Computed values

At the r²SCAN+rVV10 level, triclinic CoI$_{10}$La$_{6}$ (P-1, #2) shows an E above hull of 15 meV atom⁻¹, a cohesive energy per atom of 4.11 eV/atom and a D$_{calc}$ of 5.15 g/cm³.